Simulation summary

formula; space group; system; theory; remark; E_form [eV]
ordered Ta0.75Nb0.25; Fm-3m, no. 225; neutral Nb on the Ta site (next to 4 Nb and 4 Ta), 32-atom supercell, Nb-rich conditions; SevenNet-0 (machine-learned potential); -; 0.0
ordered W0.5Mo0.5Se1.5Te0.5; P3m1, no. 156; neutral W on the Te site, pure-element reservoirs, 24-atom supercell; vdW-DF2; doubtful: it includes the strain energy of another functional's geometry; 2.8
GaAlP2; R3m; neutral Ga-on-Al antisite, 28-atom cell, from the pure elements; PBE; -; 0.2
LaAlO3; Cmcm; neutral Al vacancy (site 1 of 2), 30-atom cell, from the pure elements; PET-OMat-S (machine-learned potential); -; 11.7
CoNiAl2; Imm2; neutral Co vacancy (site 3 of 3), 24-atom cell, from the pure elements; MACE-MPA-0 (machine-learned potential); -; 1.0
Si6Ge5Sn; P3m1; neutral Ge vacancy (site 1 of 5), 36-atom cell, from the pure elements; PBE; doubtful; 2.7
TaNbS2F4; P4/mmm; neutral Nb vacancy, 32-atom cell, from the pure elements; PBEsol; -; 1.9
HfZrTiN3; Imm2; neutral Ti-on-Hf antisite, 30-atom cell, from the pure elements; PBEsol; -; 0.1
KCuNb2O6 (potassium copper niobium oxide); R32, no. 155; neutral O vacancy (3-fold site), pure-element reservoirs, 40-atom supercell; MACE-MPA-0 (machine-learned potential); -; 3.5
ordered Cd0.5Hg0.5S0.5Te0.5; P3m1, no. 156; neutral Te on the S site, pure-element reservoirs, 36-atom supercell; PBE+D3(BJ); doubtful: it includes the strain energy of another functional's geometry; 0.0
cubic Bi2Pt; -; neutral Bi self-interstitial, 24-atom supercell, Bi-rich conditions; PBEsol; -; 2.9
AlNbO4; Pbcn; neutral O vacancy (next to 1 Al and 2 Nb), 48-atom cell, from the pure elements; MACE-MPA-0 (machine-learned potential); -; 3.2